{"compound": "Mg2TiGeO6", "space_group": "No. 146", "method": "PBE", "remark": "doubtful", "electron band mass [m₀]": 2.16}
{"compound": "barium calcium tin oxide (BaCaSn2O6)", "space_group": "No. 123", "method": "PBE", "electron band mass [m₀]": 0.17}
{"compound": "Al8Se5S3", "space_group": "Pm", "method": "GLLB-SC", "remark": "doubtful", "electron band mass [m₀]": 0.51}
{"compound": "sodium aluminum telluride (NaAlTe2)", "space_group": "No. 140", "system": "+1.5% uniaxial deformation along [100]", "method": "SCAN", "electron band mass [m₀]": 0.31}
{"compound": "tin titanium zirconium oxide (Sn2TiZrO6)", "space_group": "No. 123", "method": "r2SCAN", "electron band mass [m₀]": 0.26}
{"compound": "Al4PAs3", "space_group": "No. 25", "method": "LDA", "electron band mass [m₀]": 0.30}
{"compound": "Rb5CuSe3", "space_group": "P-62m", "system": "+1% biaxial strain in the (11-20) plane", "method": "PBE", "electron band mass [m₀]": 0.22}
{"compound": "Mo2SSe3", "system": "two-dimensional structure, +0.8% equibiaxial in-plane strain", "method": "GLLB-SC", "electron band mass [m₀]": 0.45}
{"compound": "magnesium zinc telluride (Mg5ZnTe6)", "space_group": "No. 157", "method": "PBE", "electron band mass [m₀]": 0.17}
{"compound": "hafnium zirconium selenide (Hf3ZrSe8)", "space_group": "No. 25", "method": "revPBE", "remark": "doubtful: the gap is so narrow that the bands may be inverted", "electron band mass [m₀]": 0.45}
{"compound": "Li4AsF", "space_group": "R-3m", "method": "PBE", "electron band mass [m₀]": 0.31}
{"compound": "barium calcium titanium oxide (BaCaTi2O6)", "space_group": "No. 123", "system": "shear strain of +1.8% between the [110] and [001] directions", "method": "r²SCAN+D3(BJ)-ATM", "electron band mass [m₀]": 0.62}
{"compound": "Cd2As3I", "space_group": "No. 15", "method": "PBE", "electron band mass [m₀]": 0.25}
{"compound": "cadmium zinc oxide (CdZn3O4)", "space_group": "No. 215", "method": "PBEsol", "remark": "doubtful: the gap is so narrow that the bands may be inverted", "electron band mass [m₀]": 0.05}
{"compound": "KPb2O6I", "space_group": "No. 225", "method": "PBEsol", "electron band mass [m₀]": 0.38}
{"compound": "aluminum indium oxide (AlInO3)", "space_group": "No. 167", "system": "constrained to the ScInO3 lattice", "method": "PBEsol", "electron band mass [m₀]": 0.16}
{"compound": "scheelite HfGeO4", "method": "PBEsol", "electron band mass [m₀]": 0.73}
{"compound": "α-LiH2N", "method": "GLLB-SC", "electron band mass [m₀]": 0.59}
{"compound": "lithium hafnium molybdenum oxide (Li2HfMoO6)", "space_group": "No. 148", "method": "LDA", "electron band mass [m₀]": 0.65}
{"compound": "Sr2TiPbO6", "space_group": "Amm2", "method": "r2SCAN", "remark": "doubtful", "electron band mass [m₀]": 0.77}
{"compound": "hafnium zirconium oxide (HfZr3O8)", "space_group": "No. 38", "method": "PBEsol", "electron band mass [m₀]": 0.79}
{"compound": "Si5GeN8", "space_group": "No. 6", "method": "AM05", "electron band mass [m₀]": 0.51}
{"compound": "zirconium tin oxide (ZrSnO4)", "space_group": "No. 30", "method": "rSCAN", "electron band mass [m₀]": 0.58}
{"compound": "strontium magnesium titanium oxide (SrMgTi2O6)", "space_group": "No. 107", "method": "PBEsol+U", "remark": "doubtful", "electron band mass [m₀]": 1.03}